* KCaCrF6 (P-31c): r2SCAN+U shifted to the HSE06 gap long-wavelength refractive index 1.41, optical dielectric constant 1.99, 589 nm refractive index 1.42, birefringence in the long-wavelength limit 0.023, birefringence at 589 nm 0.023, Abbe value 80